{"formula": "clean Ti-terminated TiN(111) surface with an adsorbed Ta_6 cluster", "case": "lowest-energy 2D structure, lying flat", "xc": "GGA-PBEsol", "remark": "the slab's magnetism may be an artefact", "smallest Ta-Ta separation within the cluster [Å]": 2.54, "shortest interatomic distance to Ti in the surface [Å]": 2.54, "Bader net charge on the supported cluster (positive = electron-deficient) [e]": -2.79, "net spin magnetisation of the cluster by Hirshfeld partitioning [Bohr magnetons]": 0.0, "cluster adhesion energy referenced to the unrelaxed gas-phase cluster in its supported shape (positive means bound) [eV]": 21.46}
{"formula": "Ta_2 adsorbed on a 2D h-BN monolayer", "case": "lowest-energy 2D structure, lying flat", "xc": "r²SCAN+rVV10", "smallest Ta-Ta separation within the cluster [Å]": 2.26, "shortest interatomic distance to N in the surface [Å]": 2.29, "Bader net charge on the supported cluster (positive = electron-deficient) [e]": 0.58, "net spin magnetisation of the cluster by Hirshfeld partitioning [Bohr magnetons]": 0.0, "cluster adhesion energy referenced to the unrelaxed gas-phase cluster in its supported shape (positive means bound) [eV]": 1.82}